Calculated properties

1. Ce₂O₂S in P-3m1, no. 164: PBEsol magnetization M 0.40 μB/atom
2. NaCeSe2 in R-3m: PBEsol+SOC magnetization M 0.24 μB/atom
3. Cu₅NiPt₂ in R3m, no. 160, (11-20)-oriented surface, 3.9 Å thick film: PBEsol magnetization M 0.17 μB/atom
4. Ag₃LiO₆Ru₂ in C2/m, no. 12, (010)-oriented surface, 4.4 Å thick film: PBEsol+SOC magnetization M 0.14 μB/atom
5. CoLa₂O₆Rh in R-3, no. 148: r2SCAN magnetization M 0.40 μB/atom
6. AlGdPd in P-62m, no. 189, (10-10)-oriented surface, 18.5 Å thick film: HSE06 magnetization M 2.48 μB/atom
7. AgCo₂F₈Ni in Cmmm, no. 65, (100)-oriented surface, 9.9 Å thick film: HSEsol (remark: not the ground state) magnetization M 0.75 μB/atom
8. CClGd₂ in R-3m, no. 166, (11-20)-oriented surface, 5.5 Å thick film: HSE06 magnetization M 3.75 μB/atom
9. B₂Gd, (11-20) film, approximately 8 Å thick, with Sc on the outermost Gd sites: r2SCAN magnetization M 1.44 μB/atom
10. AgDySn in P6₃mc, no. 186, (10-10)-oriented surface, 4.1 Å thick film: r2SCAN magnetization M 1.63 μB/atom
11. cubic H₂Sm: r2SCAN magnetization M 1.98 μB/atom
12. AlCrN₂Ti₄ in P-6m2, no. 187: r2SCAN magnetization M 0.38 μB/atom
13. FeMn₂Ni₃Pd₃ in R32, no. 155: r²SCAN+rVV10 (remark: not the ground state) magnetization M 1.51 μB/atom
14. SbVS4 in C2/m: r²SCAN+rVV10 magnetization M 0.29 μB/atom
15. Cl₅Cs₂IrO in Cmcm, no. 63, (001)-oriented surface, 8.6 Å thick film: HSE06 magnetization M 0.22 μB/atom
16. CoMnNi₂ in I4/mmm, no. 139: HSE06 magnetization M 1.68 μB/atom
17. elpasolite CrF₆K₂Na: LDA magnetization M 0.30 μB/atom
18. FNdSe in P4/nmm, no. 129, (100)-oriented surface, 8.0 Å thick film: PBEsol magnetization M 1.00 μB/atom
19. MnFe2Ga in Immm: PBEsol magnetization M 1.45 μB/atom
20. Mn₃PtRh₂ in P-3m1, no. 164, (10-10)-oriented surface, 11.1 Å thick film: HSE06 magnetization M 2.44 μB/atom
21. AgCu₂Ni in R3m, no. 160, (11-20)-oriented surface, 7.9 Å thick film: PBEsol magnetization M 0.09 μB/atom
22. Co₅Fe₃ in P3m1, no. 156, (11-20)-oriented surface, 6.1 Å thick film: r2SCAN (remark: doubtful: the cells may differ in a second way, such as a distortion that only some of them made, so their differences needn't come from the stated change) magnetization M 2.29 μB/atom
23. Br₁₀CoY₆ in P-1, no. 2, (001)-oriented surface, 8.4 Å thick film: optB88-vdW magnetization M 0.05 μB/atom
24. FePt2 in P-62m, (10-10) surface, 6.4 Å film: HSE06 magnetization M 1.38 μB/atom